[DFT (LDA)] Ti2CrN3 in P-3m1, W substituting for Ti, 25% W: density of states within about 0.4 eV of the Fermi level = 0.711 states/eV per atom, spin polarisation near the Fermi level = 4.92 %, net spin moment of the cell = 1.961 μB, largest spin moment on one atom = 1.749 μB
[DFT-PBE] trigonal In3TeSeS in #156, (11-20) surface, 8.3 Å thin film: density of states within about 0.2 eV of the Fermi level = 0.352 states/eV per atom
[SevenNet-l3i5 (machine-learned potential)] orthorhombic Co3B in #62, (100) surface, 7.6 Å thin film: surface energy = 2.68 J/m2
[SevenNet-l3i5 (machine-learned potential)] trigonal SnGe5Si2 in #156, neutral silicon-on-germanium antisite defect (Si(Ge)) (site 5 of 5), 32-atom simulation cell, with respect to the elemental phases: formation energy = 0.26 eV
[PET-OMAD-S (machine-learned potential)] monoclinic Cd3Zn2S2Se3 in #8: formation energy = -0.64 eV/atom
[DFT-PBE] GdTl3 in Pm-3m (remark: doubtful): density of states within about 0.2 eV of the Fermi level = 0.788 states/eV per atom, spin polarisation near the Fermi level = -42.36 %
[DFT-r2SCAN] rhombohedral CdSnO3 in #155, neutral tin-site vacancy (V(Sn)), 30-atom supercell: mean outward shift of the defect site's first shell of neighbours = 0.222 Å, largest shift of a host atom = 0.298 Å
[DFT-PBEsol] NbPbS2 in P63/mmc (remark: doubtful): density of states within about 0.4 eV of the Fermi level = 0.320 states/eV per atom
[AM05] NaTl in Fd-3m, (001) surface, 7.5 Å film: work function = 2.50 eV
[vdW-DF] eta-AuSn4 in Ccce, (110) surface, 8.5 Å film: surface energy = 0.42 J/m2
[DFT-PBEsol] Na3Li5O4 in P-43m (remark: doubtful: the cell and its end members may not have kept one structure): energy of mixing from Li2O and Na2O in the Fm-3m structure = 127.0 meV/atom
[DFT-PBEsol] trigonal InGaPAs in #156, neutral indium-on-arsenic antisite defect (In(As)) (next to 1 Ga and 3 In), 32-atom simulation cell, with respect to the elemental phases (remark: doubtful: it includes the strain energy of another functional's geometry): formation energy = 1.72 eV
[DFT (LDA)] monoclinic HfSnSe2Te2 in #6, two-dimensional crystal, 1 monolayer: density of states within about 0.2 eV of the Fermi level = 0.244 states/eV per atom
[DFT (LDA)] orthorhombic In2BrI in #38, two-dimensional crystal, 1 monolayer (remark: doubtful): ionization energy = 4.65 eV
[DFT-PBE] orthorhombic Zr3RuW2Si3 in #38: lattice constant a = 3.479 Å, lattice constant b = 12.22 Å, lattice constant c = 7.007 Å, density = 9.215 g/cm³, mean distance to the nearest neighbour = 2.608 Å, shortest distance between two atoms = 2.456 Å
[DFT (LDA)] monoclinic Hf2ZrSnO8 in #6 (remark: doubtful): hole mass (harmonic mean over directions) = 1.528 m_e